Calculated properties

Formula  Symmetry  Case  Theory  Mean distance to the nearest neighbour [Å]  Mean distance from the Nb site to its first shell of neighbours [Å]
Nb$_6$Al$_2$C  Immm  at the lattice parameters of V$_6$Al$_2$C  DFT-PBEsol  2.143  2.001